We ran HSE06@PBE on CdAlInTe4 (I-4) and found that its calculated minimum direct energy gap is 2.002 eV.
When rhombohedral Mg<sub>2</sub>Mn<sub>3</sub>AlS<sub>8</sub> (R-3m, rhombohedral) is calculated with revPBE (remark: doubtful: the run may have ended in a false, metastable or unconverged electronic or spin state), the magnetization M is 0.4 μ_B/atom.